Calculated properties

With HSE06, we obtain for Si substituting for C close to the interface between SiO2 and 4H-SiC(1-100) (in 4H-SiC, d = 1.0 Å from interface 2, site CN = 4 (Si)) (remark: one site in one model; one charge is only metastable; its rebonding leaves an atom further out short of a bond; this method missed its lab check) a Fermi level above the 4H-SiC VBM at which charge states +2 and +1 have equal formation energy of -0.02 eV, a +2/+1 defect level measured down from the conduction-band bottom of 4H-SiC of 3.15 eV, a (+2/+1) charge transition level above the a-SiO2 VBM of 2.48 eV and an E_CBM(a-SiO2) − ε(+2/+1) of 4.99 eV.